Calculated properties

formula	space group	system	functional	remark	result
Langmuir–Hinshelwood step CH3OH* + O* → CH3O* + OH* on the (110) surface of Mo precovered with 6.2 O per nm²	-	1.12 nm² cell	RPBE//rev-vdW-DF2	not checked against measurements	reaction energy at infinite separation of the adsorbed species -0.31 eV
NbSi2 (niobium disilicide)	P6222	Ru-for-Nb substitution (RuNb)	PBEsol on r2SCAN geometries	not checked against measurements	defect formation energy of dissolved Ru, chemical potentials fixed by bulk Ru and bulk Nb 0.77 eV
stibnite diantimony trisulfide	-	Sn-for-S substitution (SnS), on the 4c site with 3 Sb neighbours at a mean 2.75 Å	G0W0 from r2SCAN + r2SCAN+rVV10 relaxation energies	not converged with the cell's size; not checked against measurements	trap level Et − Ev (4+/2+) 0.85 eV; trap level Et − Ev (2+/0) 0.89 eV
gaseous Si(CF3)3	-	name: tris(trifluoromethyl)silicon	binary-encounter-Bethe (BEB) theory on G0W0 levels//ωB97X-D3(BJ)	not checked against measurements	total electron-impact ionization cross section at 12 eV 0.0724 Å²; total electron-impact ionization cross section at 15 eV 0.416 Å²; total electron-impact ionization cross section at 20 eV 2.23 Å²; total electron-impact ionization cross section at 30 eV 7.38 Å²; total electron-impact ionization cross section at 50 eV 13.3 Å²; total electron-impact ionization cross section at 70 eV 15.9 Å²
interstitial O2 in an amorphous In–Ga–Zn oxide with atomic ratio In:Ga:Zn = 2:1:2	-	mean over sites beside voids	HISS	a learned potential made the glass; not checked against measurements, and a related check on crystals missed	trap depth Ec − Et (-/2-) 0.82 eV
H-terminated (110) face of diamond	-	reaction SiH3(g) + H* → SiH4(g) (abstraction by a radical) at a surface C atom, 1.07 nm² cell	r2SCAN+rVV10	-	d(Si–H) at the TS (bond formed) 1.67 Å; transition-state interatomic distance of the C–H bond broken in the reaction 1.51 Å; lower bound on ν_imag at the transition state 1041 1/cm
pristine surface of amorphous Al2O3	-	surface Al atom (bonded to 4 O; 2.4 Å below the adsorbate-free surface's top heavy atom) beside reacted ZnEt2 (split into C2H5Zn (on O) and C2H5 (on Al)), coverage 0.90 per nm²	PBEsol ΔSCF on r2SCAN+rVV10 geometries	its lab check passed, but had no case like this; one small patch, and a learned potential made the glass; other products may be lower	Al 2p3/2 core-level shift with respect to the substrate line 0.34 eV
gas-phase TS for protolytic formation of HfClF3 from HfCl2F2 and HF with release of HCl	-	singlet path	ωB97X-D3(BJ)	-	interatomic distance R(Hf-Cl) of the cleaving bond 2.63 Å; Mayer bond index of the breaking Hf···Cl bond 0.53; interatomic distance R(H-F) of the cleaving bond 1.22 Å; Mayer bond index of the breaking H···F bond 0.36; d(Hf–F) of the forming bond 2.10 Å; BO_Mayer(Hf–F) of the forming bond 0.56
amorphous In-Ga-Zn-O (In:Ga:Zn = 2:1:3)	-	In atom (bonded to 6 O at 2.09 to 2.34 Å), defect-free, quenched sample 7	HSE06 on r2SCAN geometries	such values missed their lab check, which had only other elements; a learned potential made the glass; the sign means little, as η is near 1	¹¹⁵In NQCC (C_Q) -204 MHz
the reaction SiH3CH3* → SiH2CH3* + H* on Si-terminated Mo3Si(110) precovered with 8.9 Cl per nm²	-	1.35 nm² cell	r2SCAN+rVV10//rev-vdW-DF2	the same calculation in rev-vdW-DF2 missed its lab check on clean surfaces' barriers; the layer rearranges into a higher form than its reference, and a lower one may exist; only an estimate, as no saddle converged; it binds differently on the clean surface	transition-state energy relative to that on the clean surface, both referenced to the gas phase 1.99 eV
clean rutile TiO2 (110) surface	-	ordered monolayer of the sulfonic acid C6H6O3S (R-SO3H → RSO3* + H*, R = phenyl, H* on a surface anion)	BEEF-vdW on rev-vdW-DF2 geometries	not checked against measurements; sensitive to the slab's thickness; a small difference, which magnifies errors	ΔE per added molecule (2.61 → 3.49 molecules/nm², ΔE < 0 favorable) -0.7 eV
ordered Hf0.5Zr0.5O2	Pc	pair made of a Mg-for-Hf substitution and the O vacancy (MgHf–VO), polar orthorhombic phase, Hf and Zr in alternate (001) planes, charge -1, spin 1/2, on the O site with 2 Hf and 1 Zr at a mean 2.11 Å, about C1 symmetry, nucleus: O with 2 Hf at 2.09 to 2.33 Å and 2 Zr at 2.16 to 2.23 Å, 2.23 Å from the atom with the most spin	HSE06	-	atomic p spin population ρp (PAW sphere) 0.015 electrons
α-quartz SiO2	P3221	As on Si's site next to Zr on Si's site, in its lowest form at each charge	HSE06	not checked against measurements	ΔE_form at ε_vol = -1.5% (hydrostatic), q = +1, EF at VBM 53 meV; ΔE_form at ε_vol = +1.5% (hydrostatic), q = +1, EF at VBM -45 meV; formation energy at -2% (001) biaxial strain relative to the unstrained crystal, charge state +1, Fermi level at the valence band maximum 118 meV; formation energy at +2% (001) biaxial strain relative to the unstrained crystal, charge state +1, Fermi level at the valence band maximum -83 meV; ΔE_form (-1% strain, uniaxial stress ∥ [100], q = +1, EF at VBM, most stable orientation) -36 meV; ΔE_form (+1% strain, uniaxial stress ∥ [100], q = +1, EF at VBM, most stable orientation) -50 meV
5-atom Mn cluster on bare C54 TiSi2, (001) face	-	-	r2SCAN+rVV10	the thin slab distorts; the surface is metastable, as it has a lower form; this method missed its lab check; reactions weren't searched for, so a lower one may exist	relative energy of the surface-bond-cleaving geometry versus the lowest-lying intact geometry -1.95 eV
bare SrO-terminated tetragonal SrTiO3(001) after adsorption of 2.5 HCl per nm²	-	1.21 nm² cell	r2SCAN+rVV10	-	E_VBM − E_vac for the upper half of the slab -6.92 eV; CBM of the slab's upper half vs. vacuum -4.32 eV
Ga vacancy near the Al2O3/As-terminated In0.5Ga0.5As(001) interface	-	2.4 Å into the In0.5Ga0.5As from interface 2, the lower As-terminated (001) face of In0.5Ga0.5As against Al2O3, at a site bonded to 4 As	HSE06	one site in one model; shallow levels aren't counted; the defect moves or rebonds away from this site	stable charge state for EF from EV to EC in In0.5Ga0.5As 1 e